DFT results

[PBEsol] ZrNb₂CN₂ (space group #71): θ_D^el = 655.9 K